Computed values

Calculations on B2 CoAl ((001) plane strained biaxially by +1%) with PBE yield a theoretical density of 6.082 g/cm3, an average distance from each atom to its closest neighbor of 2.479 angstrom, a shortest bond length from Co to its first coordination sphere of 2.479 angstrom, a d_max from Co to its first coordination shell of 2.479 angstrom and a lattice strain Δd/d0 of the (001) planes of -0.768 %. As measured, unstrained CoAl (Pm-3m) has a density of 6.07 g/cm³ (pycnometric).
With PBEsol, we obtain for Cs2Ag2TiTe4 in P42/mcm, No. 132 a theoretical density of 5.601 g/cm3, an average distance from each atom to its closest neighbor of 2.930 angstrom, a unit cell dimension a of 6.413 angstrom, a cell length c of 14.99 angstrom and an average Te-site bond length (3 nearest neighbors) of 2.718 angstrom.